Computed values

Formula & Space group & Case & Functional & Remark & Result \\
\hline
4H-silicon carbide & - & pair made of carbon-site boron and silicon-site vanadium, 4H polytype, charge 0, on the C site with 4 Si at 1.89 Å and the Si site with 4 C at 1.88 to 1.89 Å, atom: V with 1 B at 1.94 Å and 3 C at 1.94 Å, part of the defect & DFT-r2SCAN & - & ground-state Bader charge of V 1.41 e \\
corundum (aluminum oxide) & - & Hf_Al–N_O center, charge +1, spin 1/2, about C1 symmetry, nucleus: Hf with 5 O at 1.97 to 2.14 Å and 1 N at 2.16 Å, part of the defect, 2.16 Å from the atom with the most spin & DFT-HSE06 & the isotropic part lacks core polarization & isotropic hyperfine coupling constant of ¹⁷⁷Hf 44.0 MHz; axial part (A∥ − A_iso)/2 of the ¹⁷⁷Hf hyperfine tensor 9.84 MHz \\
chlorine transfer from adsorbed Al(N(CH₃)₂)Cl to the Al-terminated Ni₂Al₃(101̄1) surface leaving adsorbed Al(N(CH₃)₂) & - & - & harmonic transition-state theory on RPBE//rev-vdW-DF2 & - & log10 of the forward rate constant in s⁻¹ at 200 °C 6.2; log10 of the forward rate constant in s⁻¹ at 300 °C 7.3; log10 of the forward rate constant in s⁻¹ at 400 °C 8.1; common logarithm of the rate constant of the back reaction in s⁻¹ per site, at 300 °C and unit coverages 8.1 \\
HZO (HfZrO₄) & P1̄ & Ba_Hf defect, ordered alloy & DFT-HSE06 & this charge state isn't settled & nearest-neighbour distance d_NN of Ba (neighbour: O), charge -2 2.33 Å; Ba dopant offset from the lattice site at q = -2 0.23 Å \\
iridium dioxide (IrO₂) & P4₂/mnm & rutile-type, pulled along [001] with all other stress components at zero & RPBE & past the first instability in r2SCAN & true tensile stress at 15% strain 48.3 GPa; true tensile stress at 17.5% strain 48.0 GPa; true tensile stress at 20% strain 45.9 GPa \\
In-Ga-Zn oxide (amorphous, 1:3:2 metal atomic ratio) & - & O atom (bonded to 2 In and 1 Ga; 3.15 Å from the defect) at interstitial H (charge -1; as a hydroxyl; nearest metals Ga at 2.4 Å, Zn at 2.4 Å, In at 2.7 Å, Ga at 3.0 Å and Ga at 3.0 Å) & HSE06 on r2SCAN geometries & such values missed their lab check; a learned potential made the glass; metals trap two of the electrons, and in HSE06 such forms are almost never as stable as charge +1 & ¹⁷O NMR quadrupolar coupling parameter C_Q 5.17 MHz \\
(0001) face of wurtzite-structure ZnO after hydroxylation, carrying 5.6 OH bridges per nm² & - & surface O atom (bonded to Zn, and to Sn of the adsorbate; 0.7 Å above the adsorbate-free surface's top heavy atom) beside the adsorbed product of the step O-H* + Sn(tBu)(NMe2)3 → O-Sn(tBu)(NMe2)2* + HNMe2, coverage = 0.92/nm2 & HSE06 ΔSCF on r2SCAN+rVV10 geometries & its lab check passed, but had no case like this; the slab has an unscreened polarization field; the slab's own field lowers the top's lines by roughly 0.2 eV against the substrate's; the product may have lower forms & O 1s core ionization energy (relative to the vacuum level of the surface with no adsorbate, calibrated using one experimental peak) 531.91 eV; ΔBE(O 1s) vs. the substrate peak -1.21 eV \\
ZrO2 & Pca21 & Re on Zr's site & DFT-HSE06 & a further charge may be stable & lowest stable net charge -5 e \\
Si-doped InN (P63mc, 2.78% of In sites substituted, 8.9×10²⁰ cm⁻³) & - & neutral dopants in a periodic supercell, undoped r2SCAN lattice parameters, without SOC & TASK on r2SCAN geometries & the same calculation in HSE06 missed its lab check & m*_opt ∥ c (undoped host, rigid bands, same n) 0.367 m0; m*_opt ⊥ c (undoped host, rigid bands, same n) 0.403 m0 \\
F/Si(100)-(2×1) (1 ML, one F per dimer atom) & - & C atom (bonded to 3 H and Al; one of 2 alike) of intact adsorbed AlMe2Cl, coverage = 0.85/nm2 & r2SCAN ΔSCF on r2SCAN+rVV10 geometries & not checked against measurements; at best metastable, as a reacted form is lower & chemical shift of the carbon 1s binding energy relative to carbon bound to 3 H and Al in vapour-phase dimethylaluminium chloride -0.84 eV; ΔE_i of the C 1s level w.r.t. C bonded to 3 H and Al in gaseous AlMe2Cl 0.20 eV; C 1s core-level shift, final-state (screening) term, referenced to C bound to 3 H and Al in gaseous Al(CH3)2Cl -1.04 eV \\
the reaction cod* → cyclo[CH2CH2CHCHCH2CHCHCH]* + H* on Al/Cu-terminated θ-CuAl2(101) & - & cod: 1,5-cyclooctadiene & r2SCAN+rVV10//rev-vdW-DF2 & not checked against measurements & ΔE of reaction with adsorbates at infinite separation -0.22 eV \\
Ni occupying Si sites at the coincidence-lattice interface of tetragonal WSi₂(110) against Ti-terminated TiN(111) & - & substituting on the most open Si site, one solute atom per 0.71 nm², matched at 4:9 surface cells, rotated by 0.2°, TiN strained by 1.2% and 0.4% & DFT-r2SCAN & not checked against measurements; an idealized interface, with no sites tried inside the TiN & bulk-to-segregation-site energy difference for the solute, substitutional in bulk WSi₂ as reference (negative = exothermic segregation) -0.11 eV \\
intergranular fluorine diffusion along the Σ3(112)[11̄0] symmetrical tilt boundary in fcc aluminum & - & - & DFT-PBEsol & the same calculation in r2SCAN missed its lab check & segregation energy from the Al lattice interior, most stable bulk site as reference (negative = stable segregation) -0.49 eV \\
Ti(N(CH3)2)2Cl2 adsorbed on Si-terminated C54-TiSi2(111) precovered with 13.9 H per nm² & - & supercell area of 1.36 nm² & optB88-vdW//rev-vdW-DF2 & the same calculation in rev-vdW-DF2 missed its lab check on clean surfaces; the surface itself rearranges; may include a further rebuilding of the surface & adsorption energy E_ads (negative = bound) -0.87 eV \\
AlMeCl2 adsorbed on bare monoclinic HfO2(-111) & - & molecular adsorption, coverage 0.76 nm⁻² & rev-vdW-DF2//r2SCAN+rVV10 & not checked against measurements; counts from the monomer, though the vapour can be largely dimers & adsorption energy (negative if bound) -3.01 eV \\
platinum dialuminide (PtAl₂) & Fm3̄m & boron trapped by the platinum vacancy, B adjacent to 8 Al, counting the cost of creating the vacancy, α-rhombohedral boron as B source, pure Pt as sink for the removed atom & DFT-r2SCAN & not checked against measurements & solution energy without ZPE correction 2.73 eV \\